{"formula": "Ru", "sg": "Fm-3m", "xc": "DFT (PBE)", "density of states within about 0.4 eV of the Fermi energy [states/eV per atom]": 1.126}
{"formula": "PtTe2", "sg": "P-3m1, #164", "case": "substitutional arsenic impurity at the tellurium site, substitution level 1/18", "xc": "rSCAN", "density of states within about 0.4 eV of the Fermi energy [states/eV per atom]": 0.314}
{"formula": "Si6C5Ge", "sg": "Cm, #8", "case": "neutral interstitial copper, 24-atom simulation cell", "xc": "DFT (PBEsol)", "density of states within about 0.4 eV of the Fermi energy [states/eV per atom]": 0.124}
{"formula": "W2MoGe2Si4", "sg": "Fmm2, #42", "case": "substitutional vanadium impurity at the tungsten site (next to 2 Ge and 8 Si), substitution level 1/6", "xc": "optB88-vdW", "density of states within about 0.4 eV of the Fermi energy [states/eV per atom]": 0.228}
{"formula": "CuAl6", "sg": "C2/m, #12", "case": "neutral copper-on-aluminum antisite defect (site 3 of 3), 35-atom simulation cell", "xc": "DFT (PBEsol)", "density of states within about 0.4 eV of the Fermi energy [states/eV per atom]": 0.397}
{"formula": "Nb3Sb", "sg": "Pm-3n, #223", "xc": "DFT (PBEsol)", "density of states within about 0.4 eV of the Fermi energy [states/eV per atom]": 0.724}
{"formula": "Ta3Nb2C5", "sg": "R-3m, #166", "case": "substitutional boron impurity at the carbon site (next to 6 Nb), doped with 20% boron", "xc": "SCAN", "density of states within about 0.4 eV of the Fermi energy [states/eV per atom]": 0.308}
{"formula": "Sn2GeSi", "sg": "Pmm2", "xc": "DFT (PBE)", "density of states within about 0.4 eV of the Fermi energy [states/eV per atom]": 0.120, "Voigt–Reuss–Hill shear modulus [GPa]": 30.26, "E_VRH [GPa]": 74.83, "Poisson's ratio (Voigt–Reuss–Hill average)": 0.236, "Vickers hardness (empirical model) [GPa]": 4.569}
{"formula": "WC-type MoC", "xc": "optB86b-vdW", "density of states within about 0.4 eV of the Fermi energy [states/eV per atom]": 0.226}
{"formula": "KSnO3", "sg": "P4mm, #99", "case": "substitutional lead impurity at the tin site, doped with 12.5% lead", "xc": "DFT (PBEsol)", "remark": "doubtful", "density of states within about 0.4 eV of the Fermi energy [states/eV per atom]": 0.740}
{"formula": "Al3Ni", "sg": "Pm-3m, #221", "xc": "DFT (PBE)", "density of states within about 0.4 eV of the Fermi energy [states/eV per atom]": 0.482, "Voigt–Reuss–Hill shear modulus [GPa]": 36.28, "E_VRH [GPa]": 98.20, "ΔH_mix from the Fm-3m end members Ni and Al [meV atom⁻¹]": -217.8, "Poisson's ratio (Voigt–Reuss–Hill average)": 0.353, "polycrystalline longitudinal sound velocity [km/s]": 6.260, "expt.": "Al3Ni (Pnma): Young's modulus = 143 GPa"}
{"formula": "Ti5Te4", "sg": "I4/m", "case": "neutral Ti-on-Te antisite, 27-atom cell", "xc": "DFT (PBEsol)", "density of states within about 0.4 eV of the Fermi energy [states/eV per atom]": 0.895}
{"formula": "VMoO5", "sg": "P4/n", "case": "N substituting for O (1-fold site), 10% N", "xc": "DFT (PBEsol)", "density of states within about 0.4 eV of the Fermi energy [states/eV per atom]": 0.130, "degree of spin polarisation around EF [%]": 20.15, "net spin magnetic moment per cell [μ_B]": 0.586, "maximum atom-resolved spin moment [μ_B]": 0.467}
{"formula": "B2 RuSi", "case": "substitutional palladium impurity at the ruthenium site, doped with 12.5% palladium", "xc": "DFT (PBEsol)", "density of states within about 0.4 eV of the Fermi energy [states/eV per atom]": 0.357}
{"formula": "Ti2SiGe", "sg": "Cmmm, #65", "case": "substitutional niobium impurity at the titanium site, doped with 12.5% niobium", "xc": "DFT (PBEsol)", "density of states within about 0.4 eV of the Fermi energy [states/eV per atom]": 0.611}
{"formula": "Ca2VTaO6", "sg": "P4/mmm, #123", "xc": "DFT-LDA", "density of states within about 0.4 eV of the Fermi energy [states/eV per atom]": 0.274, "degree of spin polarisation around EF [%]": 46.21, "maximum atom-resolved spin moment [μ_B]": 1.374}
{"formula": "Sn2S2SeTe", "sg": "P3m1", "case": "Bi substituting for Sn (next to 3 Se and 3 Te), under -0.75% of biaxial strain in the (0001) plane (on the ordered crystal's own axes), 25% Bi", "xc": "PBE+D3(BJ)", "density of states within about 0.4 eV of the Fermi energy [states/eV per atom]": 0.308}
{"formula": "NbMo2", "sg": "P-3m1, #164", "xc": "DFT (PBEsol)", "density of states within about 0.4 eV of the Fermi energy [states/eV per atom]": 0.565}
{"formula": "BaSrCa8", "sg": "P4/m, #83", "case": "neutral calcium vacancy (next to 1 Ba, 9 Ca and 2 Sr), 30-atom simulation cell", "xc": "DFT (PBEsol)", "density of states within about 0.4 eV of the Fermi energy [states/eV per atom]": 1.290}
{"formula": "W6C5", "sg": "C2/m", "xc": "DFT (PBE)", "density of states within about 0.4 eV of the Fermi energy [states/eV per atom]": 0.339}
{"formula": "Ge4SnC3", "sg": "P3m1, #156", "case": "neutral tin vacancy, 32-atom simulation cell", "xc": "DFT (PBEsol)", "remark": "doubtful", "density of states within about 0.4 eV of the Fermi energy [states/eV per atom]": 0.208}
{"formula": "Ba2SnGe5", "sg": "Amm2, #38", "xc": "DFT (PBE)", "density of states within about 0.4 eV of the Fermi energy [states/eV per atom]": 0.324}
{"formula": "R8 Sn", "sg": "R-3, #148", "xc": "r2SCAN meta-GGA", "density of states within about 0.4 eV of the Fermi energy [states/eV per atom]": 0.186}
{"formula": "LaFeSi", "sg": "P4/nmm", "case": "neutral Si vacancy, 24-atom cell", "xc": "DFT (PBE)", "density of states within about 0.4 eV of the Fermi energy [states/eV per atom]": 1.080, "degree of spin polarisation around EF [%]": -4.98, "net spin magnetic moment per cell [μ_B]": 0.473, "maximum atom-resolved spin moment [μ_B]": 0.149}